Simulation summary

## Sc2GaAlO6 (R3, #146)
GGA-PBE results
lowest optical-branch frequency at the BZ center (negative for an imaginary mode): 180.7 cm-1

## Pt2PdNiGe4 (Pm)
PET-OMat-S (machine-learned potential) results
lowest optical-branch frequency at the BZ center (negative for an imaginary mode): 67.28 cm-1

## WCo2 (P-3m1), on the lattice of WMo2
PET-OMat-S (machine-learned potential) results
lowest optical-branch frequency at the BZ center (negative for an imaginary mode): 60.51 cm-1

## Co2PBr (P-6m2, #187), -1.5% biaxial strain in the (0001) plane
GGA-PBE results
lowest optical-branch frequency at the BZ center (negative for an imaginary mode): 28.74 cm-1

## γ-CuBr (F-43m), +3% biaxial strain in the (001) plane
PET-OMAD-S (machine-learned potential) results
lowest optical-branch frequency at the BZ center (negative for an imaginary mode): 129.7 cm-1

## PdGa2 (I4/mcm, #140)
GGA-PBE results
lowest optical-branch frequency at the BZ center (negative for an imaginary mode): 62.42 cm-1

## PbSiC2 (P3m1, #156)
GGA-PBEsol results
lowest optical-branch frequency at the BZ center (negative for an imaginary mode): 51.63 cm-1

## MgAl2O4 (Imma), +2.4% biaxial strain in the (010) plane
r2SCAN+D4 results
lowest optical-branch frequency at the BZ center (negative for an imaginary mode): 233.3 cm-1

## Ga2Al4NAs5 (P3m1)
PET-OMAD-S (machine-learned potential) results
lowest optical-branch frequency at the BZ center (negative for an imaginary mode): 37.90 cm-1

## double perovskite Sr2MgWO6 (I4/m, #87), +2% biaxial strain in the (001) plane, other dimensions held
r²SCAN results
lowest optical-branch frequency at the BZ center (negative for an imaginary mode): -50.83 cm-1

## InTe (P-6m2, #187)
LDA results
lowest optical-branch frequency at the BZ center (negative for an imaginary mode): 21.11 cm-1

## InGaO3 (R3c)
LDA results
lowest optical-branch frequency at the BZ center (negative for an imaginary mode): 139.1 cm-1

## CrCl3, free-standing 2D crystal
SevenNet-l3i5 (machine-learned potential) results
lowest optical-branch frequency at the BZ center (negative for an imaginary mode): 109.8 cm-1

## ordered Sn0.5Ge0.5 (P63mc, #186), +2.4% biaxial strain in the (11-20) plane, other dimensions held
LDA results
lowest optical-branch frequency at the BZ center (negative for an imaginary mode): 39.78 cm-1

## cubic Laves phase LaAl2 (Fd-3m, #227)
PET-OMat-S (machine-learned potential) results
lowest optical-branch frequency at the BZ center (negative for an imaginary mode): 100.7 cm-1

## ordered CaCl0.4Br1.6 (P4/n, #85)
GGA-PBEsol results
lowest optical-branch frequency at the BZ center (negative for an imaginary mode): 36.75 cm-1